Computed values

nickel disulfide (NiS2) (P-3m1) | rev-vdW-DF2 | calculated band gap: 0.00 eV; vs experiment: NiS2 (Pa-3): band gap 0.27 eV